rutile TiO2 (P42/mnm), Pt on Ti's site, charge +1, spin 1/2, about C1 symmetry, nucleus: Pt with 6 O at 1.90 to 1.99 Å, part of the defect, 1.9 Å from the atom with the most spin by HSE06 (remark: transition-metal guests' couplings missed their lab check; much of the isotropic part may be the PAW potential's error; the orbital term is left out, and may be large) -> principal ¹⁹⁵Pt hyperfine value (smallest in size) -383 MHz, principal ¹⁹⁵Pt hyperfine value (middle in size) -394 MHz, principal ¹⁹⁵Pt hyperfine value (largest in size) -818 MHz, core-polarization part of the isotropic ¹⁹⁵Pt hyperfine coupling -644 MHz
monoclinic hafnium dioxide (P2_1/c), N–Ti complex (N_i–Ti_Hf), charge +2, spin 1/2, about C1 symmetry, nucleus: Hf with 7 O at 2.06 to 2.28 Å and 1 N at 2.43 Å, 2.43 Å from the atom with the most spin by PBEsol on HSE06 geometries (remark: the isotropic part lacks core polarization) -> isotropic ¹⁷⁷Hf hyperfine coupling a -6.07 MHz, axial ¹⁷⁷Hf hyperfine coupling b (A∥ = a + 2b) -0.44 MHz
CH3CC adsorbate on the NiAl(110) slab with mixed Al–Ni termination and a pre-existing adlayer of 5.3 Al(CH3) units per nm², in-plane cell area 0.94 nm² by optB88-vdW//rev-vdW-DF2 (remark: the same calculation in rev-vdW-DF2 missed its lab check on clean surfaces) -> formation energy (against CH4(g) and H2(g)) 3.68 eV, change in adsorption energy from the clean surface (positive if weaker) 0.17 eV
Ru (ruthenium metal) (P6_3/mmc), ordered alloy with Al substituting for 1 of 16 Ru atoms, charge-neutral Ru15Al cell with P-6m2 symmetry, under [0001] uniaxial tensile stress, remaining stresses zero by r2SCAN (remark: run without spin, though a magnetic state lies lower at the highest stress) -> true tensile stress (at 1% tensile strain) 4.90 GPa, true tensile stress (at 2.5% tensile strain) 11.8 GPa, true tensile stress (at 5% tensile strain) 21.6 GPa, true tensile stress (at 7.5% tensile strain) 29.4 GPa, true tensile stress (at 10% tensile strain) 32.9 GPa, true tensile stress (at 12.5% tensile strain) 33.9 GPa
TS2 of the HF2⁻-mediated Si-Si bond cleavage in water for the silicon model cluster Si(SiH3)(OH)2-SiH3, 6 further explicit waters, etchant at 1 mol/L, associative path; at this point: Si-Si breaks by B3LYP-D4/C-PCM -> Si-Si distance (bond to the leaving group) 3.260 Å, magnitude of the imaginary frequency 63 cm-1
CoSi (cobalt monosilicide) (P2_13), S bound to the Co vacancy, S coordinated by 3 Co and 5 Si by r2SCAN (remark: rough, from a coarse k-mesh) -> relaxation volume 9.3 Å³
monoclinic (P21/c) Hf0.5Zr0.5O2 with Al on 12.5% of the cation sites and Mo on 6.25% of the cation sites, stress-free, one quasi-random Hf13Zr13Al4Mo2O64 cell by HSE06 on r²SCAN+rVV10 geometries (remark: not checked against measurements) -> highest filled level relative to the polar Pca21 phase's (aligned at the anions) 0.05 eV, lowest empty level relative to the polar Pca21 phase's (aligned at the anions) 0.17 eV
(110) facet of MgF2, reaction Mg(tfac)2* → Mg vacancy + Mg(tfac)2(g) (tfac = trifluoroacetylacetonate) at a top Mg atom (originally bonded to 5 F), surface area of 1.58 nm² per cell by ωB97M-V//r²SCAN+rVV10 (remark: not checked against measurements; a state may be metastable) -> desorption energy of the etch product 4.47 eV
wurtzite ZnO (P63mc), Pt on Zn's site, neutral, 2 unpaired electrons, Pt relaxed off the site by HSE06 -> distance from Pt to O (the nearest O among the neighbors of Pt and of its starting site) 2.07 Å, stretching force constant between Pt and O (the nearest O among the neighbors of Pt and of its starting site) 7.2 eV/Å², distance from Pt to O (the 2nd nearest O among the neighbors of Pt and of its starting site) 2.09 Å, stretching force constant between Pt and O (the 2nd nearest O among the neighbors of Pt and of its starting site) 7.2 eV/Å², distance from Pt to O (the 3rd to 4th nearest O among the neighbors of Pt and of its starting site) 2.22 Å, stretching force constant between Pt and O (the 3rd to 4th nearest O among the neighbors of Pt and of its starting site) 5.2 eV/Å²
β-Ga2O3 (010) surface without adsorbates, Cl atom (bonded to 2 Ga of the surface) of reacted TaCl5 (split into Cl4Ta (on Ga and O) and Cl (on Ga)), surface concentration Γ = 0.73 nm⁻² by r²SCAN on r²SCAN+rVV10 geometries (remark: the surface is metastable, as it has a lower form; other products may be lower) -> Bader charge of Cl (ground state) -0.55 e, Bader charge of Cl (with the core hole, counting its charge) 0.10 e, adsorbate's gain of Bader electrons with the core hole (which overstates the charge transfer) 0.27
ordered GeSe0.25S0.75 (P-1), C atom occupying a Ge lattice site (C_Ge), at the 2i position of the ordered alloy, a site surrounded by 2 S and 1 Se atoms at 2.47 Å on average by HSE06 -> transition level above valence band (-1/-2) 1.34 eV, transition level below conduction band (-1/-2) 0.30 eV
polar orthorhombic (Pca21) HfO2 with Ba on 6.25% of the cation sites and Nb on 12.5% of the cation sites, stress-free, one quasi-random Hf26Nb4Ba2O64 cell, uniform polarization reversal through the tetragonal structure by r²SCAN+rVV10 (remark: not checked against measurements) -> switching barrier 51.9 meV per formula unit, energy of the reversed state relative to the start, with the dopants left in place -21.4 meV per formula unit, spontaneous polarization (half the charge switched along c) 53.8 μC/cm²
MoN (molybdenum mononitride) (Pnma), Fe atom occupying a N lattice site (Fe_N) by RPBE on r²SCAN geometries (remark: not checked against measurements; the perfect host can distort, which makes this less sure) -> solution energy (against bulk Fe and N2) 4.30 eV
HfSiO4 (hafnium orthosilicate) (I4_1/amd), Co interstitial defect (Co_i), atoms exchanged with reservoirs of the pure elements by rev-vdW-DF2 with HSE06 band edges (remark: a lower state may be missing; not checked against measurements) -> formation energy with Fermi level in mid gap 3.79 eV, most stable charge with Fermi level in mid gap 1 e
4H-silicon carbide, O–F complex (O_i–F_C), 4H polytype, charge 0, Cs symmetry, atom: the defect's F, with 2 Si and 1 O as neighbours by r2SCAN -> single-atom (Einstein) wavenumber (stiffest axis, with all other atoms held) 434 cm-1, single-atom (Einstein) wavenumber (middle axis, with all other atoms held) 424 cm-1, single-atom (Einstein) wavenumber (softest axis, with all other atoms held) 295 cm-1
rhombohedral lanthanum aluminum oxide, Sr–N complex (Sr_La–N_O), charge +2, atom: O with 1 N at 1.46 Å, 1 Al at 1.97 Å, 3 La at 2.60 to 3.10 Å and 1 Sr at 2.74 Å, 1.5 Å from the defect by r²SCAN ΔSCF (remark: such values missed their lab check) -> core-level O 1s binding-energy shift (relative to the perfect crystal) 2.61 eV, initial-state part of the O 1s shift (relative to the perfect crystal) 2.63 eV, final-state (screening) part of the O 1s shift (relative to the perfect crystal) -0.02 eV
InGaZnO4 in the amorphous state, reaction Zn-O + H2 → Zn-H + H-O of one molecule with one Zn-O bond, at one 2.05 Å bond picked for a low transition state, with the attacked Zn bonded to 4 O, and the leaving O to 2 Ga and 2 Zn at angles of 99°, 113° and 126° to the bond, with the molecule beside it, before it reacts by r²SCAN+rVV10 (remark: a learned potential made the glass) -> Bader charge of the attacked Zn 1.32 e, Bader charge of the leaving O -1.29 e, Bader charge of the molecule's attacking H -0.02 e, Bader charge of the transferred H 0.01 e
α-aluminium oxide, Zr–Ge complex (Zr_Al–Ge_Al), charge 0, atom: O with 2 Al at 1.78 Å and 1 Zr at 2.05 Å, 2.0 Å from the defect by r2SCAN -> Bader charge of O (ground state) -1.54 e, change in the Bader charge of O (from the perfect crystal) 0.14 e
gaseous NiBr2, name: nickel dibromide by G0W0@ωB97X-D3(BJ)//ωB97X-D3(BJ) (remark: not checked against measurements) -> binding energy of occupied level 1 (counted from the highest, with levels of like energy grouped) 10.9 eV, binding energy of occupied level 2 (counted from the highest, with levels of like energy grouped) 11.1 eV, binding energy of occupied level 3 (counted from the highest, with levels of like energy grouped) 11.2 eV, binding energy of occupied level 4 (counted from the highest, with levels of like energy grouped) 11.5 eV, binding energy of occupied level 5 (counted from the highest, with levels of like energy grouped) 11.8 eV, binding energy of occupied level 6 (counted from the highest, with levels of like energy grouped) 12.1 eV
pristine Mo(110) slab, band of the antisymmetric N-C stretch of CH bonded to two C and N (mixed with the rock of CH3 bonded to C; C-C stretch of CH3 bonded to C; one mode per cell) at the reacting site after the step SiH3(NiPr2) → SiH3* + NiPr2*, in-plane cell area of 1.1 nm² by rev-vdW-DF2 (remark: not checked against measurements; the product may have lower forms) -> infrared intensity (per cell, field normal to the surface) 0.0 km/mol
AlSb (aluminum antimonide), H atom occupying a Sb lattice site (H_Sb), neutral, H relaxed off-center, resembling a vacancy-interstitial pair by PBEsol (remark: rough, as an atom is too loosely held to be harmonic) -> stretching force constant between H and Al (the nearest Al among the neighbors of H and of its starting site) 9.6 eV/Å², stretching force constant between H and Al (the 2nd to 3rd nearest Al among the neighbors of H and of its starting site) -0.3 eV/Å², stretching force constant between H and Al (the 4th nearest Al among the neighbors of H and of its starting site) -0.2 eV/Å², stretching force constant between H and Sb (the 2 nearest Sb among the neighbors of H and of its starting site) 0.4 eV/Å²
interfacial Cu replacing Al in the CSL-matched Al3Sc(111)/AlN(000-1) interface with N-terminated wurtzite AlN, most energetically favourable site, 1 impurity atom per 1.16 nm², cell matching 4:13, misorientation 13.9°, strain on AlN 3.2%/3.2% by r2SCAN (remark: an idealized interface, with no sites tried inside the AlN) -> shortest Cu-Al distance from the solute 2.52 Å, shortest Cu-Sc distance from the solute 2.62 Å, Bader charge of the Cu solute -1.68 e, Voronoi volume of the Cu solute 15.8 Å³
α-cristobalite SiO2(101) with a single-silanol density of 4.9 nm⁻², reaction O-SiH2(NMe2)* + H2O → O-SiH2(OH)* + HNMe2 (co-reactant's ligand exchange; following O-H* + SiH2(NMe2)2 → O-SiH2(NMe2)* + HNMe2; the grafted Si is bonded to one O of the surface), in-plane supercell area of 1.63 nm² by transition-state theory on HSE06-D3(BJ)//r²SCAN+rVV10 with a ωB97M-V cluster correction (remark: r2SCAN+rVV10 missed its lab check on barriers) -> log10 of the rate constant of crossing the barrier in s⁻¹ (from the adsorbed state, 300 °C) 5.3, log10 of the rate constant of crossing the barrier in s⁻¹ (from the adsorbed state, 400 °C) 6.2
C (Fd-3m), B on C's site next to a vacancy of C, net spin 1 μB at charge -2 and 0 μB at charge -3 by HISS (remark: the pair isn't bound at some charges; an unsure charge correction; such barriers missed their lab check, and real ones can be far lower) -> classical capture barrier from the configuration-coordinate curves (electron capture at charge -2) 0.09 eV, Marcus capture barrier (electron capture at charge -2) 0.05 eV
W (tungsten) (Im-3m), randomly distributed substitutional Ar on W sites, concentration of 3.0 per 100 host sites by PBEsol -> shortest distance from Ar to the nearest Ar 2.52 Å, shortest distance from Ar to the nearest W 2.46 Å, shortest distance from W to the nearest W 2.61 Å
Ni2Al3 (P-3m1), W diffusing by the vacancy mechanism, substitutional on the Ni site, paired with V_Ni by PBEsol on r²SCAN geometries (remark: the same calculation in r2SCAN missed its lab check; an upper bound) -> activation energy of diffusion at a fixed vacancy concentration 1.58 eV
pristine AlN(10-10), surface N atom (bonded to 3 Al, and to Mo of the adsorbate; level with the adsorbate-free surface's top heavy atom) beside reacted MoF6 (split into F4Mo (on Al and N) and 2 × F (on Al)), surface concentration Γ = 1.08 nm⁻² by r²SCAN on r²SCAN+rVV10 geometries (remark: other products may be lower; less sure, as electrons probably drifted into a level that the hole pulls down) -> Bader charge of N (with the core hole, counting its charge) -1.53 e
amorphous Ga-Zn oxide (Ga:Zn = 5:1), O atom (bonded to 2 Ga and 1 Zn; 2.51 Å from the defect) at an O vacancy (charge +2; the missing O was bonded to 3 Ga; nearest metals Ga at 2.2 Å, Ga at 2.5 Å, Ga at 2.6 Å, Ga at 3.1 Å and Zn at 3.1 Å) by HSE06 on r²SCAN geometries (remark: such values missed their lab check; a learned potential made the glass) -> quadrupole coupling C_Q of ¹⁷O 6.67 MHz
Zr(CH3O)(MeCp)2(CH3) adsorbed on Si-terminated ZrSi2(021) (axes c < a < b) by rev-vdW-DF2 -> shortest bond from adsorbate C to surface Si 1.98 Å, shortest bond from adsorbate C to surface Zr 2.82 Å, shortest bond from adsorbate H to surface Zr 2.33 Å, longest Zr-C bond length within the adsorbate 2.59 Å, longest C-C bond length within the adsorbate 1.50 Å, Zr-O bond length within the adsorbate 1.92 Å
gas-phase ligand-exchange reaction TaH2(CH3O)3 + SiH4 → TaH3(CH3O)2 + SiH3OCH3 by ωB97X-D3(BJ) -> reaction entropy at 298 K and 1 bar 32.5 J/(mol K), zero-point contribution to the reaction enthalpy 0.4 kJ/mol
hydrogen at a Σ3 (112)[1-10] symmetrical tilt grain boundary in face-centered cubic iridium, interstitial occupancy, solute areal density of 1.38×10¹⁴ cm⁻² by r²SCAN + Landauer transport (remark: this method missed its lab check on pure metals' clean boundaries; may not be converged) -> specific resistance added to the clean boundary's -0.013 fΩ m², specific resistance 0.561 fΩ m², mean electron reflection probability 52.8 %, Landauer conductance per area 0.9408 ×10¹⁵ S/m²
single adatom of Al on a one-layer-thick WS2 sheet by r²SCAN+rVV10 -> distance to the nearest S atom (at the easiest hop's saddle) 2.61 Å, height above the clean surface's outermost atom (at the easiest hop's saddle) 2.09 Å, Bader charge (at the easiest hop's saddle) 0.74 e, magnitude of its Hirshfeld spin moment (at the easiest hop's saddle) 0.26 μB